Computed values

InTlK2O4 (No. 10) / r2SCAN+D3(BJ)-ATM / E_f -1.54 eV atom⁻¹
Zn2Au2YSr (No. 12) / HSEsol / calculated band gap 0.00 eV
AuNaS (No. 63) / DFT-r2SCAN / crystallographic density Dx 6.010 g/cm³ / mean distance to the closest neighbouring atom 2.482 angstrom / lattice constant a 5.520 angstrom / lattice constant b 6.933 angstrom / c lattice constant 7.278 angstrom / average Na-site bond length (13 nearest neighbors) 3.403 angstrom
Al2In3As3P2 (No. 8) / DFT-HSE06 / average volume per atom 25.0 Å³/atom
AgKC2 (No. 123) / MACE-MPA-0 (machine-learned potential) / average volume per atom 24.9 Å³/atom
InRhIrTi (No. 119) / MACE-MPA-0 (machine-learned potential) / E_f -0.62 eV atom⁻¹
ZnSiGeO5 (No. 15) / DFT-PBEsol / bulk modulus 188 GPa
Ga2CaO4 (No. 11) / DFT-r2SCAN / softest optical mode frequency at q = 0 (negative if unstable) 126.7 cm^-1 / ε∞ (isotropic average) 3.594 / orientationally averaged refractive index in the long-wavelength limit 1.896; vs experiment: Ga2CaO4 (phase not stated): refractive index = 1.751 (at 589 nm, least principal value)